{"formula": "t-zirconium(IV) oxide", "xc": "LAK", "remark": "doubtful", "directionally averaged hole effective mass (harmonic mean) [mₑ]": 1.504}